Simulation summary

Formula & Space group & System & Method & Remark & Result \\
\hline
La$_2$PS(110) & P4/mmm, No. 123 & top layer La$_2$PS, then La$_2$PS & r2SCAN+rVV10 & - & surface energy 0.8 J/m2 \\
KSc2F7 & Cmmm & Ba on K's site & r2SCAN with HSE06 band edges & further charges may be stable; Its formation energy is below zero at every Fermi level, so either the crystal takes up this defect in bulk, or a competing phase that would limit it isn't listed & unpaired electrons (charge +1) 0.00; unpaired electrons (charge 0) 1 \\
CuMg2AlSe4 & I-42m & Mg on Al's site, in the growth that favours it most & r2SCAN with HSE06 band edges & further charges may be stable & formation energy with Fermi level at valence band top (charge 0) 0.94 eV; formation energy with Fermi level at valence band top (charge -1) 1.57 eV \\
2H-tungsten diselenide & P6$_3$/mmc, No. 194 & Ti$_\text{W}$ center & HSE06 & - & transition level above valence band (0/-1) 0.18 eV; transition level below conduction band (0/-1) 1.27 eV; transition level above valence band (-1/-2) 0.65 eV; transition level below conduction band (-1/-2) 0.80 eV \\
zinc manganese telluride (Zn$_4$MnTe$_5$) & Cm, No. 8 & (010) surface plane, top layer Zn$_4$MnTe$_5$, then Zn$_4$MnTe$_5$, from the bulk band edges & r2SCAN+rVV10 & - & electron affinity 3.5 eV \\
CaGaSn & P63/mmc & (0001) surface, ending in half a plane of Ca over Sn & r2SCAN & - & tensile surface stress averaged over directions -0.4 N/m \\
2H-molybdenum(IV) sulfide & P6$_3$/mmc, No. 194 & V$_\text{S}$–V$_\text{S}$ & r2SCAN & - & binding energy (positive if they attract) (v_S(0) + v_S(0) → v_S–v_S(0)) 0.07 eV; binding energy (positive if they attract) (v_S(-1) + v_S(0) → v_S–v_S(-1)) 0.13 eV \\
mercury cadmium telluride (HgCd$_3$Te$_4$) & P$\bar{4}$m2, No. 115 & V$_\text{Te}$ center, Wyckoff site 2g, x = 0, y = 0.5, z = 0.13 & DD-RSH-CAM & - & transition level above valence band (+2/0) 0.69 eV; transition level below conduction band (+2/0) 0.75 eV \\
orthorhombic lanthanum indate & Pnma, No. 62 & V$_\text{La}$ center, Δμ at the growth limit of lowest defect ΔH$_f$ & r2SCAN with HSE06 band edges & further charges may be stable & formation energy with Fermi level at valence band top (charge +3) 3.86 eV; formation energy with Fermi level at valence band top (charge +1) 3.74 eV; formation energy with Fermi level at valence band top (charge 0) 5.67 eV; formation energy with Fermi level at valence band top (charge -1) 6.26 eV; formation energy with Fermi level at valence band top (charge -2) 7.10 eV; formation energy with Fermi level at valence band top (charge -3) 8.75 eV \\
beta-C2S(010) & - & top layer a half-occupied layer of Ca$_2$O$_2$, then CaO$_2$, Si, 2 O, Si, CaO$_2$ and Ca$_2$O$_2$ & r2SCAN & - & empty surface states below conduction bottom 1.51 eV; tensile surface stress averaged over directions 0.6 N/m \\
intermetallic In$_5$Bi(0001) & R32, No. 155 & top layer In, then Bi & r2SCAN & - & work function 4.0 eV \\
bismuth niobium oxide (Bi$_7$Nb$_3$O$_{18}$) & P1, No. 1 & hole trapped by its own lattice distortion & r2SCAN & - & trapping energy 0.53 eV; level above valence band 1.28 eV; distortion energy 0.75 eV \\
lanthanum gold antimonide (LaAuSb) & P6$_3$/mmc, No. 194 & gold–antimony anti-site defect pair, charge: 0 & r2SCAN+rVV10 & - & energy to exchange two nearby atoms 2.06 eV \\
alpha-quartz silicon dioxide & P3$_2$21, No. 154 & Zr$_\text{Si}$–V$_\text{O}$ & HSE06 & - & binding energy (positive if they attract) (Zr_Si(0) + v_O(0) → Zr_Si–v_O(0)) 0.06 eV; binding energy (positive if they attract) (Zr_Si(-1) + v_O(0) → Zr_Si–v_O(-1)) 0.80 eV \\
magnesium zinc oxide (Mg$_4$ZnO$_5$) & C2/m, No. 12 & V$_\text{Mg}$ center, crystallographic site 4i, (x, y, z) = (0.2, 0, 0.8) & r2SCAN with HSE06 band edges & - & zero phonon line (electron capture at charge -1) 3.75 eV; relaxation energy (electron capture at charge -1) 0.85 eV; mean phonon energy (electron capture at charge -1) 71 meV; lower bound on the Huang Rhys factor (electron capture at charge -1) 12.0; classical barrier to nonradiative capture (electron capture at charge -1) 2.46 eV; emission peak if radiative (electron capture at charge -1) 2.89 eV \\
cubic scandium(III) oxide & Ia$\bar{3}$, No. 206 & N$_\text{O}$–H$_\text{i}$ & HSE06 & - & binding energy (positive if they attract) (Fermi level at mid-gap) 1.56 eV; binding energy (positive if they attract) (Fermi level at the conduction band's bottom) -0.19 eV; binding energy (positive if they attract) (between neutral defects) 4.77 eV \\
NaCaBe$_2$(BO$_3$)$_2$F(010) & Cc, No. 9 & top layer Be$_2$O (out of Be$_2$B$_2$O$_2$), then F, O, O, B$_2$O (out of Be$_2$B$_2$O$_2$) and O & r2SCAN & - & outer atoms move out from slab middle (O) -0.14 Å \\
dicobalt germanide (Co$_2$Ge) & Pnma, No. 62 & isolated S solute atom & r2SCAN & it replaces Ge; with a chemical potential of -0.21 eV for the replaced atom & heat of solution from its element 0.02 eV \\
24R-silicon carbide & R3m, No. 160 & Ni$_\text{Si}$ center, site 3a: 0 0 0.71 & r2SCAN with HSE06 band edges & - & emission width at 300 K (hole capture at charge -1) 0.36 eV \\
SrGe2O5 & C2/c & (011) surface, ending in O over O, O and SrO & r2SCAN & - & filled surface states above valence top 0.25 eV; tensile surface stress averaged over directions 0.0 N/m \\
M'-LuTaO4 & P2/c & Ta on Lu's site & HSE06 & - & transition level above valence band (-1/-2) 5.28 eV; transition level below conduction band (-1/-2) 0.47 eV; transition level above valence band (-2/-3) 5.66 eV; transition level below conduction band (-2/-3) 0.10 eV \\
wurtzite gallium(III) nitride & P6$_3$mc, No. 186 & Si$_\text{Ga}$–Sn$_\text{Ga}$ & HSE06 & - & binding energy (positive if they attract) (Si_Ga(+1) + Sn_Ga(+1) → Si_Ga–Sn_Ga(+2)) -0.42 eV \\
CsCl-type YRh(110) & - & top layer YRh, then YRh & r2SCAN & - & surface energy 1.4 J/m2 \\
Ag2HgSiTe2Se2 & C2 & (001) surface, ending in half a plane of Hg over Te & r2SCAN+rVV10 & - & mean surface energy 0.37 J/m²; mean tensile surface stress averaged over directions 0.1 N/m \\
inverse Heusler Fe$_2$CoGa(110) & - & top layer Fe$_2$CoGa, then Fe$_2$CoGa & r2SCAN & - & tensile surface stress averaged over directions 2.2 N/m \\
niobium silicide (Nb$_3$Si$_2$) & P4/mbm, No. 127 & isolated P solute atom & r2SCAN & it replaces Si; with a chemical potential of -0.3 eV for the replaced atom & heat of solution from its element -0.53 eV \\
double perovskite Sr$_2$CaMoO$_6$(001) & - & top layer 2 O, then CaMo, from the bulk band edges & r2SCAN & - & electron affinity 3.3 eV \\
tetragonal WO3 & P4/ncc & (001) surface, ending in half a plane of O over W, 4 O, W and 2 O & r2SCAN & - & outer atoms move out from slab middle (O) 0.14 Å \\
C15 SrRh$_2$(111) & - & top layer Sr, then 3 Rh & r2SCAN & - & work function 1.8 eV \\
SrSnF6 & Fm-3m & Sb on Sn's site & r2SCAN with HSE06 band edges & - & emission width at 300 K (hole capture at charge 0) 0.93 eV \\
spinel tin(IV) nitride & - & Sn$_\text{i}$ center & HSE06 & further charges may be stable & transition level above valence band (+1/0) 1.64 eV; transition level below conduction band (+1/0) 0.00 eV \\
AcSF & P4/nmm & Br on S's site, in the growth that favours it most & r2SCAN with HSE06 band edges & Its formation energy is below zero at every Fermi level, so either the crystal takes up this defect in bulk, or a competing phase that would limit it isn't listed & formation energy with Fermi level in mid gap -1.58 eV \\